Relaxed structures from a DFT study of the etch step (*Si)(*SiH)Si(OH)2 + H2O(g) + H2O(g) → (*SiH)Si(OH)3 + *SiH + H2O(g) (H2O breaking the Si-Si back bond, with a second H2O as the proton's relay; once the site has reacted with 1 H2O) on Si(110), with one H on each top Si atom

They can include metastable forms, forms that only their symmetry keeps from distorting, and reference structures, such as a clean host or a free molecule. Many lattices were held, and may come from another functional. Learned potentials proposed many of the starting structures, and made any amorphous part.

A slab (28 H, 3 O and 60 Si atoms), relaxed in r2SCAN+rVV10 with the first 24 atoms held:
91
Lattice="11.531 0 0 0 10.8715 0 0 0 32.5" pbc="T T F"
H 0 0.874 6
H 3.844 0.874 6
H 7.687 0.874 6
H 1.922 3.203 6
H 5.766 3.203 6
H 9.609 3.203 6
H 0 6.309 6
H 3.844 6.309 6
H 7.687 6.309 6
H 1.922 8.639 6
H 5.766 8.639 6
H 9.609 8.639 6
Si 0 0 7.214
Si 3.844 0 7.214
Si 7.687 0 7.214
Si 1.922 4.077 7.214
Si 5.766 4.077 7.214
Si 9.609 4.077 7.214
Si 0 5.436 7.214
Si 3.844 5.436 7.214
Si 7.687 5.436 7.214
Si 1.922 9.513 7.214
Si 5.766 9.513 7.214
Si 9.609 9.513 7.214
Si 3.845 1.359 9.125
Si 7.69 1.357 9.125
Si 11.524 1.364 9.122
Si 1.92 2.716 9.125
Si 5.767 2.716 9.123
Si 9.605 2.723 9.125
Si -0.001 6.793 9.125
Si 3.845 6.797 9.122
Si 7.688 6.789 9.145
Si 5.769 8.148 9.124
Si 9.61 8.149 9.128
Si 1.919 8.151 9.122
Si 11.522 0.006 11.037
Si 1.921 4.085 11.036
Si 5.765 4.084 11.033
Si 9.606 4.082 11.042
Si 3.839 5.44 11.039
Si 11.527 5.441 11.048
Si 1.909 9.526 11.025
Si 5.777 9.503 11.041
Si 3.849 10.855 11.032
Si 7.701 10.852 11.03
Si 7.684 5.438 11.084
Si 9.615 9.491 11.057
Si 3.847 1.335 12.948
Si 7.716 1.33 12.943
Si 0.01 1.38 12.943
Si 1.947 2.715 12.941
Si 5.787 2.652 12.888
Si 3.813 6.853 12.916
Si 1.885 8.186 12.944
Si 9.612 2.723 12.95
Si 7.652 6.759 13.046
Si 11.52 6.788 12.977
Si 9.583 8.137 12.993
Si 5.763 8.161 12.973
H 5.826 3.504 14.115
Si 0.006 0.032 14.854
Si 7.692 0.001 14.877
Si 1.963 4.061 14.857
Si 9.656 4.052 14.875
Si 0.04 5.38 14.862
Si 3.68 5.63 14.89
Si 1.909 9.544 14.863
Si 5.77 9.53 14.879
Si 9.627 9.553 14.877
Si 3.845 10.864 14.873
Si 7.986 5.673 15.137
H 5.015 5.057 15.17
H 8.762 6.755 15.826
H 5.828 3.162 15.984
H 3.413 6.581 16.017
H 0.008 0.903 16.067
H 3.849 0.891 16.069
H 7.673 0.903 16.068
H 9.685 3.148 16.061
H 2.001 3.212 16.084
H 0.043 6.236 16.087
H 5.774 8.647 16.086
H 1.885 8.673 16.075
H 9.678 8.746 16.129
O 6.152 3.414 16.854
Si 6.787 4.908 17.021
H 5.018 6.311 17.201
O 5.794 6.022 17.69
O 7.986 4.717 18.116
H 8.143 5.467 18.695

A slab (28 H, 3 O and 60 Si atoms), relaxed in r2SCAN+rVV10 with the first 24 atoms held:
91
Lattice="11.531 0 0 0 10.8715 0 0 0 32.5" pbc="T T F"
H 0 0.874 6
H 3.844 0.874 6
H 7.687 0.874 6
H 1.922 3.203 6
H 5.766 3.203 6
H 9.609 3.203 6
H 0 6.309 6
H 3.844 6.309 6
H 7.687 6.309 6
H 1.922 8.639 6
H 5.766 8.639 6
H 9.609 8.639 6
Si 0 0 7.214
Si 3.844 0 7.214
Si 7.687 0 7.214
Si 1.922 4.077 7.214
Si 5.766 4.077 7.214
Si 9.609 4.077 7.214
Si 0 5.436 7.214
Si 3.844 5.436 7.214
Si 7.687 5.436 7.214
Si 1.922 9.513 7.214
Si 5.766 9.513 7.214
Si 9.609 9.513 7.214
Si 3.845 1.358 9.126
Si 7.689 1.357 9.125
Si 11.524 1.364 9.122
Si 1.921 2.716 9.126
Si 5.767 2.716 9.122
Si 9.605 2.722 9.125
Si 0 6.794 9.125
Si 3.845 6.797 9.122
Si 7.688 6.79 9.145
Si 5.769 8.148 9.124
Si 9.61 8.149 9.128
Si 1.92 8.152 9.122
Si 11.524 0.005 11.037
Si 1.922 4.084 11.037
Si 5.764 4.078 11.035
Si 9.606 4.082 11.041
Si 3.842 5.438 11.036
Si 11.528 5.44 11.046
Si 1.911 9.527 11.026
Si 5.776 9.505 11.04
Si 3.849 10.859 11.037
Si 7.7 10.854 11.032
Si 7.681 5.435 11.081
Si 9.614 9.493 11.055
Si 7.706 1.338 12.94
Si 0.012 1.38 12.942
Si 1.949 2.716 12.943
Si 5.788 2.674 12.909
Si 9.61 2.718 12.946
Si 3.812 6.847 12.916
Si 1.886 8.182 12.942
Si 3.855 1.344 12.951
Si 7.649 6.764 13.037
Si 11.519 6.786 12.975
Si 9.584 8.136 12.989
Si 5.758 8.162 12.97
H 5.834 3.511 14.137
Si 0.006 0.028 14.85
Si 7.691 0 14.868
Si 9.656 4.049 14.867
Si 1.966 4.062 14.858
Si 0.041 5.379 14.859
Si 3.692 5.621 14.89
Si 1.911 9.541 14.859
Si 5.766 9.532 14.875
Si 9.625 9.552 14.872
Si 3.842 10.868 14.873
Si 7.989 5.672 15.121
H 5.02 5.035 15.165
H 8.759 6.749 15.825
H 3.427 6.581 16.011
H 0.006 0.896 16.066
H 3.84 0.881 16.078
H 7.682 0.888 16.07
H 1.996 3.213 16.086
H 9.68 3.151 16.059
H 0.036 6.235 16.085
H 1.884 8.672 16.073
H 5.775 8.651 16.085
H 9.674 8.747 16.127
O 6.11 3.455 16.738
Si 6.784 4.925 16.993
H 5.064 6.386 17.146
H 6.27 2.804 17.429
O 5.795 6.039 17.668
O 7.956 4.673 18.116
H 8.214 5.437 18.639

A slab (28 H, 3 O and 60 Si atoms), relaxed in r2SCAN+rVV10 with the first 24 atoms held:
91
Lattice="11.531 0 0 0 10.8715 0 0 0 32.5" pbc="T T F"
H 0 0.874 6
H 3.844 0.874 6
H 7.687 0.874 6
H 1.922 3.203 6
H 5.766 3.203 6
H 9.609 3.203 6
H 0 6.309 6
H 3.844 6.309 6
H 7.687 6.309 6
H 1.922 8.639 6
H 5.766 8.639 6
H 9.609 8.639 6
Si 0 0 7.214
Si 3.844 0 7.214
Si 7.687 0 7.214
Si 1.922 4.077 7.214
Si 5.766 4.077 7.214
Si 9.609 4.077 7.214
Si 0 5.436 7.214
Si 3.844 5.436 7.214
Si 7.687 5.436 7.214
Si 1.922 9.513 7.214
Si 5.766 9.513 7.214
Si 9.609 9.513 7.214
Si 3.845 1.358 9.125
Si 7.69 1.357 9.126
Si 11.524 1.364 9.123
Si 1.921 2.716 9.125
Si 5.767 2.715 9.12
Si 9.606 2.722 9.125
Si 0 6.794 9.125
Si 3.845 6.797 9.124
Si 7.688 6.79 9.145
Si 5.769 8.148 9.125
Si 9.61 8.15 9.128
Si 1.92 8.151 9.122
Si 11.524 0.005 11.037
Si 1.923 4.084 11.036
Si 5.763 4.083 11.028
Si 9.607 4.083 11.04
Si 3.84 5.441 11.042
Si 11.53 5.44 11.047
Si 1.911 9.525 11.026
Si 5.777 9.502 11.042
Si 3.85 10.855 11.031
Si 7.7 10.854 11.033
Si 7.683 5.436 11.081
Si 9.614 9.492 11.057
Si 3.849 1.336 12.946
Si 7.712 1.333 12.946
Si 0.015 1.381 12.942
Si 1.951 2.719 12.943
Si 5.786 2.66 12.887
Si 9.613 2.717 12.945
Si 3.813 6.841 12.929
Si 1.892 8.184 12.945
Si 7.647 6.762 13.039
Si 11.523 6.791 12.974
Si 9.584 8.134 12.991
Si 5.756 8.161 12.975
H 5.819 3.522 14.105
Si 0.005 0.03 14.849
Si 1.983 4.071 14.855
Si 9.668 4.064 14.855
Si 0.056 5.385 14.858
Si 3.684 5.66 14.933
Si 1.911 9.545 14.862
Si 5.77 9.525 14.884
Si 9.627 9.549 14.874
Si 3.848 10.864 14.871
Si 7.692 10.867 14.874
Si 7.987 5.671 15.125
H 5.018 5.082 15.196
H 8.742 6.748 15.84
H 5.564 3.186 16.047
H 9.694 3.161 16.049
H 3.366 6.617 16.025
H 0.002 0.899 16.064
H 3.849 0.893 16.067
H 7.682 0.891 16.07
H 1.995 3.212 16.078
H 0.043 6.237 16.085
H 5.771 8.641 16.089
H 1.881 8.681 16.079
H 9.68 8.743 16.127
O 6.152 3.342 16.792
Si 6.802 4.835 16.972
O 5.787 5.97 17.568
H 8.466 3.828 18.08
O 7.961 4.646 18.119
H 5.79 6.061 18.526

A slab (28 H, 3 O and 60 Si atoms), relaxed in r2SCAN+rVV10 with the first 24 atoms held:
91
Lattice="11.531 0 0 0 10.8715 0 0 0 32.5" pbc="T T F"
H 0 0.874 6
H 3.844 0.874 6
H 7.687 0.874 6
H 1.922 3.203 6
H 5.766 3.203 6
H 9.609 3.203 6
H 0 6.309 6
H 3.844 6.309 6
H 7.687 6.309 6
H 1.922 8.639 6
H 5.766 8.639 6
H 9.609 8.639 6
Si 0 0 7.214
Si 3.844 0 7.214
Si 7.687 0 7.214
Si 1.922 4.077 7.214
Si 5.766 4.077 7.214
Si 9.609 4.077 7.214
Si 0 5.436 7.214
Si 3.844 5.436 7.214
Si 7.687 5.436 7.214
Si 1.922 9.513 7.214
Si 5.766 9.513 7.214
Si 9.609 9.513 7.214
Si 3.845 1.358 9.126
Si 7.69 1.357 9.125
Si 11.524 1.364 9.122
Si 1.921 2.716 9.125
Si 5.767 2.716 9.123
Si 9.606 2.723 9.125
Si 0 6.793 9.126
Si 3.845 6.797 9.123
Si 7.688 6.789 9.145
Si 5.77 8.148 9.124
Si 9.611 8.149 9.128
Si 1.919 8.151 9.122
Si 11.523 0.006 11.037
Si 1.921 4.085 11.036
Si 5.765 4.084 11.035
Si 9.606 4.082 11.042
Si 3.84 5.439 11.04
Si 11.527 5.441 11.048
Si 1.909 9.525 11.025
Si 5.777 9.502 11.041
Si 3.849 10.854 11.032
Si 7.701 10.852 11.03
Si 7.685 5.438 11.084
Si 9.616 9.491 11.057
Si 3.848 1.334 12.947
Si 7.715 1.33 12.944
Si 0.01 1.38 12.943
Si 1.948 2.715 12.94
Si 5.787 2.652 12.89
Si 9.611 2.723 12.95
Si 3.814 6.851 12.918
Si 1.886 8.185 12.945
Si 7.652 6.761 13.045
Si 11.52 6.788 12.978
Si 9.584 8.138 12.993
Si 5.763 8.161 12.974
H 5.823 3.503 14.12
Si 0.006 0.033 14.853
Si 7.692 0.001 14.878
Si 1.963 4.06 14.857
Si 9.655 4.052 14.874
Si 0.04 5.379 14.862
Si 3.68 5.63 14.894
Si 1.909 9.545 14.863
Si 5.77 9.53 14.879
Si 9.627 9.554 14.878
Si 3.845 10.864 14.873
Si 7.988 5.676 15.136
H 5.015 5.057 15.18
H 8.768 6.757 15.82
H 5.834 3.163 16
H 3.407 6.582 16.018
H 0.008 0.904 16.066
H 3.849 0.891 16.069
H 7.671 0.904 16.069
H 9.683 3.148 16.061
H 2 3.21 16.084
H 0.043 6.235 16.087
H 5.773 8.647 16.087
H 1.885 8.674 16.076
H 9.68 8.747 16.131
O 6.167 3.418 16.866
Si 6.797 4.916 17.026
H 5.025 6.316 17.205
O 5.802 6.03 17.693
O 7.999 4.728 18.117
H 8.181 5.493 18.669

A slab (28 H, 3 O and 60 Si atoms), relaxed in r2SCAN+rVV10 with the first 24 atoms held:
91
Lattice="11.531 0 0 0 10.8715 0 0 0 32.5" pbc="T T F"
H 0 0.874 6
H 3.844 0.874 6
H 7.687 0.874 6
H 1.922 3.203 6
H 5.766 3.203 6
H 9.609 3.203 6
H 0 6.31 6
H 3.844 6.31 6
H 7.687 6.31 6
H 1.922 8.639 6
H 5.766 8.639 6
H 9.609 8.639 6
Si 0 0 7.214
Si 3.844 0 7.214
Si 7.687 0 7.214
Si 1.922 4.077 7.214
Si 5.766 4.077 7.214
Si 9.609 4.077 7.214
Si 0 5.436 7.214
Si 3.844 5.436 7.214
Si 7.687 5.436 7.214
Si 1.922 9.513 7.214
Si 5.766 9.513 7.214
Si 9.609 9.513 7.214
Si 3.845 1.359 9.126
Si 7.689 1.357 9.126
Si 11.524 1.364 9.123
Si 1.921 2.716 9.126
Si 5.767 2.716 9.123
Si 9.605 2.723 9.125
Si 0 6.794 9.126
Si 3.844 6.797 9.123
Si 7.688 6.79 9.145
Si 5.769 8.148 9.124
Si 9.61 8.149 9.128
Si 1.92 8.152 9.123
Si 11.523 0.005 11.037
Si 1.922 4.084 11.037
Si 5.763 4.078 11.036
Si 9.606 4.082 11.042
Si 3.841 5.438 11.037
Si 11.528 5.439 11.047
Si 1.911 9.526 11.026
Si 5.775 9.505 11.04
Si 3.849 10.859 11.036
Si 7.7 10.854 11.032
Si 7.681 5.434 11.081
Si 9.614 9.493 11.056
Si 7.706 1.337 12.942
Si 0.011 1.38 12.943
Si 1.949 2.715 12.943
Si 5.787 2.673 12.911
Si 9.609 2.717 12.947
Si 3.812 6.846 12.918
Si 1.886 8.182 12.943
Si 3.855 1.343 12.951
Si 7.648 6.765 13.035
Si 11.519 6.786 12.976
Si 9.584 8.136 12.99
Si 5.757 8.162 12.971
H 5.83 3.509 14.14
Si 0.006 0.028 14.85
Si 7.691 0.001 14.87
Si 9.657 4.048 14.869
Si 1.966 4.061 14.858
Si 0.041 5.377 14.86
Si 3.691 5.622 14.893
Si 1.911 9.541 14.86
Si 5.767 9.531 14.875
Si 9.625 9.552 14.873
Si 3.843 10.867 14.872
Si 7.994 5.676 15.12
H 5.018 5.036 15.176
H 8.77 6.755 15.816
H 3.42 6.582 16.012
H 0.007 0.896 16.066
H 3.84 0.881 16.077
H 7.681 0.889 16.071
H 1.996 3.212 16.086
H 9.677 3.152 16.062
H 0.036 6.232 16.086
H 5.775 8.649 16.085
H 1.884 8.672 16.075
H 9.675 8.747 16.128
O 6.165 3.46 16.747
Si 6.806 4.943 17.005
H 5.058 6.369 17.151
H 6.17 2.863 17.502
O 5.795 6.042 17.676
O 7.981 4.729 18.133
H 8.222 5.508 18.642

A slab (28 H, 3 O and 60 Si atoms), relaxed in r2SCAN+rVV10 with the first 24 atoms held:
91
Lattice="11.531 0 0 0 10.8715 0 0 0 32.5" pbc="T T F"
H 0 0.874 6
H 3.844 0.874 6
H 7.687 0.874 6
H 1.922 3.203 6
H 5.766 3.203 6
H 9.609 3.203 6
H 0 6.309 6
H 3.844 6.309 6
H 7.687 6.309 6
H 1.922 8.639 6
H 5.766 8.639 6
H 9.609 8.639 6
Si 0 0 7.214
Si 3.844 0 7.214
Si 7.687 0 7.214
Si 1.922 4.077 7.214
Si 5.766 4.077 7.214
Si 9.609 4.077 7.214
Si 0 5.436 7.214
Si 3.844 5.436 7.214
Si 7.687 5.436 7.214
Si 1.922 9.513 7.214
Si 5.766 9.513 7.214
Si 9.609 9.513 7.214
Si 3.845 1.359 9.126
Si 7.688 1.359 9.123
Si 11.525 1.365 9.122
Si 1.921 2.717 9.125
Si 5.765 2.719 9.126
Si 9.604 2.722 9.123
Si 0.001 6.794 9.125
Si 3.844 6.796 9.124
Si 7.688 6.789 9.146
Si 5.768 8.147 9.123
Si 9.611 8.148 9.127
Si 1.921 8.152 9.123
Si 11.525 0.004 11.035
Si 1.923 4.085 11.035
Si 5.761 4.082 11.042
Si 9.607 4.086 11.035
Si 3.84 5.443 11.044
Si 11.53 5.442 11.047
Si 1.912 9.524 11.028
Si 5.774 9.502 11.039
Si 7.698 10.85 11.024
Si 3.85 10.858 11.034
Si 7.68 5.436 11.084
Si 9.616 9.494 11.052
Si 3.853 1.339 12.949
Si 7.705 1.337 12.927
Si 0.015 1.381 12.938
Si 1.952 2.716 12.94
Si 5.785 2.67 12.912
Si 9.61 2.713 12.931
Si 3.81 6.837 12.936
Si 1.89 8.182 12.947
Si 7.646 6.776 13.035
Si 11.52 6.791 12.976
Si 9.584 8.143 12.988
Si 5.749 8.164 12.972
H 5.84 3.489 14.156
Si 0.006 0.036 14.849
Si 9.665 4.046 14.845
Si 1.983 4.066 14.849
Si 0.052 5.369 14.848
Si 7.684 0 14.852
Si 3.703 5.632 14.927
Si 1.909 9.545 14.864
Si 5.762 9.528 14.88
Si 9.625 9.562 14.87
Si 3.843 10.87 14.875
Si 8.012 5.685 15.115
H 5.019 5.019 15.178
H 8.821 6.743 15.809
H 9.683 3.146 16.038
H 3.387 6.588 16.024
H 3.846 0.891 16.074
H 7.676 0.901 16.052
H 11.529 0.906 16.065
H 1.983 3.207 16.072
H 0.031 6.213 16.083
H 5.781 8.648 16.087
H 1.876 8.682 16.082
H 9.665 8.756 16.125
H 6.613 2.711 16.941
O 6.069 3.505 16.928
Si 6.859 4.935 17.012
O 5.822 6.082 17.534
O 8.083 4.664 18.08
H 8.72 5.37 18.214
H 5.225 5.848 18.251
